{"compound": "Ag2Au6Si", "space_group": "P-62m", "method": "r2SCAN meta-GGA", "Vzz at the Ag nucleus [×10²¹ V/m²]": 3.43, "η of the EFG at Ag": 0.00, "Vzz at the Si nucleus [×10²¹ V/m²]": 1.29, "η of the EFG at Si": 0.00}
{"compound": "triclinic Mo₃KCsO₁₀", "space_group": "P1̄, triclinic", "method": "r2SCAN meta-GGA", "Vzz at the Cs nucleus [×10²¹ V/m²]": 2.70, "η of the EFG at Cs": 0.58, "size of the Cs NMR quadrupolar coupling CQ [MHz]": 0.224, "position of the highest-frequency peak in the cesium NQR spectrum [MHz]": 0.046, "Vzz at the K nucleus [×10²¹ V/m²]": 2.02, "η of the EFG at K": 0.45}
{"compound": "tetragonal Zn₂Ir₂CoFeTa₂", "space_group": "P4̄m2, tetragonal", "method": "r2SCAN meta-GGA", "Vzz at the Co nucleus [×10²¹ V/m²]": -0.79, "η of the EFG at Co": 0.72, "size of the Co NMR quadrupolar coupling CQ [MHz]": 8.03, "position of the highest-frequency peak in the cobalt NQR spectrum [MHz]": 1.62, "Vzz at the Zn nucleus [×10²¹ V/m²]": 0.36, "η of the EFG at Zn": 0.43}
{"compound": "orthorhombic RuHfP", "space_group": "Pnma, orthorhombic", "method": "r2SCAN meta-GGA", "Vzz at the Hf nucleus [×10²¹ V/m²]": -10.5, "η of the EFG at Hf": 0.22, "size of the Hf NMR quadrupolar coupling CQ [MHz]": 859, "position of the highest-frequency peak in the hafnium NQR spectrum [MHz]": 183, "Vzz at the Ru nucleus [×10²¹ V/m²]": 4.34, "η of the EFG at Ru": 0.09}